Computed values

OsSi2 (Cmce) / HSE06 / calculated widest gap near the Fermi level 1.530 eV / calculated gap between filled and empty levels 1.530 eV [expt.: band gap 1.4 eV (approximate, from intrinsic conduction, high-temperature resistivity)]
Hf2Co2In, (100) film, about 7 Å thick (on the ordered crystal's own axes), with Mn for the outermost Co / HSEsol / work function 3.99 eV
ordered Cd0.25Hg0.75S0.5Te0.5 (Amm2), neutral mercury on the cadmium site, periodic cell with 32 atoms / HISS+SOC / calculated widest gap near the Fermi level 0.229 eV / calculated gap between filled and empty levels 0.229 eV
CoPdP (P4/nmm), (100) surface, 8.9 Å film / TM / calculated band gap 0.00 eV
Ti2MoIr3Si3 (Amm2) / r²SCAN / density of states within about 0.4 eV of the Fermi level 0.659 states/eV per atom
V6IrNi (Pm-3), substitutional copper on the iridium site, on 1 of 4 sublattice sites / r2SCAN+rVV10 / substitution energy 2.46 eV
Ta4WMo (P4/mmm) / PBEsol (remark: without LO-TO splitting) / highest zone-center phonon frequency 218 cm⁻¹
Fe6AlGe (P-6m2), neutral Fe vacancy (site 2 of 2), 24-atom cell / r²SCAN / mean outward shift of the defect site's first shell of neighbours -0.014 Å / largest shift of a host atom 0.096 Å